When Sr$_{3}$YPd$_{4}$ (Cm, No. 8) is calculated with MS0 (remark: doubtful: it includes the strain energy of another functional's geometry), the ΔE$_{mix}$ vs. Cmcm YPd and Cmcm SrPd is 36.79 meV/atom.